- TiZr2HfO8 [Cm], -0.75% (010) biaxial strain: PBEsol energy relative to the unstrained cell 1.729 meV/atom, mean in-plane stress, positive in tension -2.566 GPa
- Cd3In2GeO8 [Cm], +2.25% biaxial strain in the (001) plane, other dimensions held: PBE (remark: doubtful) energy relative to the unstrained cell 9.631 meV/atom
- ordered ZnS0.5Se0.5 [P3m1], -1% (0001) biaxial strain: Stillinger-Weber (force field) energy relative to the unstrained cell 1.832 meV/atom, mean in-plane stress, positive in tension -1.401 GPa
- Mg4CaBaAs4 [P2/m], -2.4% (001) biaxial strain: LAK energy relative to the unstrained cell 10.75 meV/atom, mean in-plane stress, positive in tension -2.891 GPa
- CoMnSr2O6 [P4/mmm], -1.5% (110) biaxial strain: PET-OMat-S (machine-learned potential) energy relative to the unstrained cell 4.189 meV/atom, mean in-plane stress, positive in tension -4.022 GPa
- B1 sodium hydride, +0.5% (001) biaxial strain: PBEsol energy relative to the unstrained cell 0.089 meV/atom, mean in-plane stress, positive in tension 0.247 GPa
- TaWN2 [Pmm2], -0.75% biaxial strain in the (001) plane: MACE-MPA-0 (machine-learned potential) energy relative to the unstrained cell 2.597 meV/atom, mean in-plane stress, positive in tension -5.432 GPa
- titanium(IV) oxide [P3_121], +3.6% (0001) biaxial strain, out-of-plane dimension fixed: MACE-MPA-0 (machine-learned potential) energy relative to the unstrained cell 13.24 meV/atom, mean in-plane stress, positive in tension 3.378 GPa
- carbon, two-dimensional crystal, in-plane uniaxial ε = +2%, ⊥ shortest lattice translation, other dimensions kept constant: PBE (remark: doubtful: the k-mesh, or the interpolation on it, may be too coarse) energy relative to the unstrained cell 10.41 meV/atom, uniaxial stress, positive in tension 6.477 N/m
- Ge2CO2 [I-4m2], -3% (001) biaxial strain, out-of-plane dimension fixed: PBE+D3(BJ) energy relative to the unstrained cell 24.46 meV/atom, mean in-plane stress, positive in tension -11.11 GPa
- scandium orthotantalate [I4_1/a], +2.25% shear deformation between [110] and [001]: MACE-MPA-0 (machine-learned potential) energy relative to the unstrained cell -0.931 meV/atom, shear stress -1.176 GPa
- Zr2LaNaO6 [Imm2], uniaxially strained by -1% along [010]: PBEsol energy relative to the unstrained cell 1.115 meV/atom, uniaxial stress, positive in tension -2.460 GPa
- ReO3-type tungstic oxide, uniaxially strained by +1.2% along [111]: PBE energy relative to the unstrained cell 1.121 meV/atom, uniaxial stress, positive in tension 2.288 GPa
- SnMg2GeO6 [R3], +1% (0001) biaxial strain, out-of-plane dimension fixed: MACE-MPA-0 (machine-learned potential) energy relative to the unstrained cell 2.798 meV/atom, mean in-plane stress, positive in tension 4.036 GPa
- ScGe2SbTe5 [P3m1], uniaxially strained by -1% along [1-100]: rev-vdW-DF2 energy relative to the unstrained cell 0.601 meV/atom, uniaxial stress, positive in tension -0.624 GPa
- Ni2PdCoFe6 [P4mm], uniaxially strained by -1.5% along [100]: PET-OMat-S (machine-learned potential) energy relative to the unstrained cell 0.960 meV/atom, uniaxial stress, positive in tension -1.721 GPa